Formula	System	Method	Remark	Intensity-weighted mean harmonic frequency [cm⁻¹]
H-terminated Si(001)-(2×1)	band of the bend of SiH bonded to three Si (4 modes per cell) at the reacting site after the step H* + H* → H2(g) (with one atom from each of two neighbouring top atoms that aren't dimerised (SiH-H and SiH-H); each site atom also has an outer H), slab model with a cell area of 2.4 nm²	rev-vdW-DF2	the product may have lower forms	599